Calculated properties

According to HSE06 hybrid DFT, interstitial H near the SiO2/Si0.75Ge0.25(110) interface, with Si0.75Ge0.25 strained to match Si (0.2 Å into the Si0.75Ge0.25 from interface 1, bonded to 1 Si at charge +1, bonded to 1 Si at charge -1, Fermi level at the VBM of Si0.75Ge0.25, against H2 molecules) (remark: one site in one model; its rebonding leaves an atom further out short of a bond; its depth differs with its charge; not checked against measurements) has a formation energy (charge -1) of 1.82 eV.